| compound | space group | system | theory | result |
|---|---|---|---|---|
| RhNiAs | P4/nmm | (100) surface, 5.3 Å film | DFT (r2SCAN) | work function Φ 4.94 eV |
| InGa2Al3As6 | Cm | - | DFT (PBEsol) | minimum interatomic distance 2.443 angstrom |